First-principles data

formula, case, theory, remark, Co 2p3/2 core-level binding energy relative to E_F (calibrated against one experimental peak) [eV]
bare (0001)-oriented cobalt surface, "surface Co atom (bonded to H and 9 Co; level with the adsorbate-free surface's top heavy atom; one of 4 alike) beside reacted SiH2Cl2 (split into Cl2Si (on Co) and 2 × H (on Co)), coverage 1.19 per nm²", RPBE ΔSCF on r2SCAN+rVV10 geometries, "its lab check passed, but had no case like this; its calibration, in a metal, may not carry over; other products may be lower; about the mean of a spin-split line", 778.17
Si-terminated bare CoSi2(111) surface (outermost trilayer Si-Co-Si), "surface Co atom (bonded to 7 Si, and to Cl of the adsorbate; 0.5 Å below the adsorbate-free surface's top heavy atom) beside reacted SiMe2Cl2 (split into C2H6ClSi (on Co) and Cl (on Co and Si)), coverage 0.91 per nm²", PBEsol ΔSCF on r2SCAN+rVV10 geometries, "its lab check passed, but had no case like this; its calibration, in a metal, may not carry over; other products may be lower", 778.33